Simulation summary

formula & space group & case & method & volume change [%] \\
\hline
tetragonal O2SeY2 & #139 & external pressure of 6 GPa & PBEsol & -5.759 \\
GaN & P63/mmc & at 1.5 GPa & rVV10 & -4.912 \\
tetragonal O6SnSr2Ti & #123 & external pressure of 2 GPa & PBEsol & -1.135 \\
trigonal N4NbSc2Ta & #156 & external pressure of 5 GPa & PBE & -1.825 \\
Sn4ZnS5 & I4/mmm & at 1.5 GPa & r²SCAN+rVV10 & -3.855 \\
trigonal Mo2N6WZr3 & #156 & external pressure of 20 GPa & r2SCAN & -5.924 \\
rutile MgF2 & P42/mnm & at 10 GPa & r2SCAN & -7.402 \\
trigonal N2TaZr & #156 & external pressure of 4.5 GPa & PBE & -2.274 \\